Calculated properties

DFT (PBE) run on β-Sn3N4 (space group P6_3/m), (11-20) in-plane biaxial strain of +1% finished: total energy per atom referenced to zero strain = 1.647 meV per atom, direction-averaged in-plane stress σip (positive for tension) = 1.601 GPa
DFT (PBEsol) run on SnSiO4 (space group I-4m2) finished: ΔHf = -2.04 eV/atom
DFT (PBE) run on chalcopyrite LiInTe2 finished: length of lattice vector a = 6.520 angstrom, unit-cell edge length c = 12.77 angstrom, volumetric mass density = 4.611 g/cm3, average nearest-neighbor distance = 2.792 angstrom, shortest bond length from In to its first coordination sphere = 2.829 angstrom, longest center-to-vertex distance in the In coordination polyhedron = 2.829 angstrom [experiment: a = 6.398, c = 12.46 Å (chalcopyrite), density 4.87 g/cm³ (tetragonal)]
SevenNet-l3i5 (machine-learned potential) run on tetragonal TiTaMo6 (space group P4/mmm) finished: V/N = 16.1 Å3/atom
DFT (PBEsol) run on rhombohedral Hg6SSe5 (space group R3) finished: bulk elastic modulus = 52 GPa
r2SCAN meta-GGA run on trigonal TiNb2N3 (space group P-3m1) finished: near-Fermi-level density of states (DOS, window half-width ≈ 0.2 eV) = 0.442 states/eV per atom
r2SCAN meta-GGA run on rhombohedral ordered K0.5Li0.5NbO3 (space group R3m), (0001) in-plane biaxial strain of -1.6% finished: total energy per atom referenced to zero strain = 3.675 meV per atom, direction-averaged in-plane stress σip (positive for tension) = -2.394 GPa
DFT-LDA run on GaAlN2 (space group Pmn21), -0.8% biaxial strain in the (001) plane finished: CBM effective mass = 0.26 m₀